DFT results

Crystal & Symmetry & Case & Theory & Remark & Total net spin on hafnium atoms [electrons] & Total net spin on lithium atoms [electrons] & Total net spin on nitrogen atoms [electrons] & Total net spin on oxygen atoms [electrons] \\
\hline
monoclinic HfO$_{2}$ & P2$_{1}$/c & N$_{\mathrm{O}}$–Li$_{\mathrm{i}}$ center, q = -1, S = 1/2, 4-fold coordinated O site with a mean Hf–O distance of 2.20 Å, approximate C1 symmetry & DD-PBE0 on HSE06 geometries & this charge is never the stable one & 0.54 & 0.16 & 0.00 & 0.30 \\